| crystal | symmetry | theory | magnetic moment [Bohr magnetons per atom] |
|---|---|---|---|
| hexagonal CsGa₃(SeO₃)₂F₆ | P6₃mc | r²SCAN+rVV10 | 0.00 |